(311) cubic Ir$_3$V surface [Pm-3m], thickness t = 4.6 Å | GGA-PBEsol (remark: doubtful: this method may have relaxed the cell to another structure than the given one) | density of electronic states g(E) within roughly 0.2 eV on either side of the Fermi level 1.022 states/eV per atom
ScMnGe [Pnma] | r²SCAN (remark: not the ground state) | magnetic moment per atom 1.2 μB/atom
zircon-type gadolinium orthovanadate, Ti$_\text{Gd}$, site fraction 1/6 | HSE | calculated energy of the lowest unoccupied state relative to the highest occupied state 2.245 eV | net spin magnetisation per cell 36 μB | largest single-site spin moment (m$_{max}$) 6.842 μB
monoclinic Cu$_2$Sc$_2$Si$_3$ [P2$_1$/m] | DFT-LDA | density of electronic states g(E) within roughly 0.4 eV on either side of the Fermi level 0.294 states/eV per atom